We ran DFT (r2SCAN) on TiPt$_{2}$Cd (001) [No. 59] (remark: on (001), next to Pt) and found that its kinetic barrier to dissociation of surface-bound H$_{2}$ with the r2SCAN meta-GGA is 0.27 eV, its r2SCAN activation energy for H$_{2}$ dissociation from the gas phase is 0.03 eV and its r2SCAN saddle-point energy for H$_{2}$ dissociation is 0.03 eV.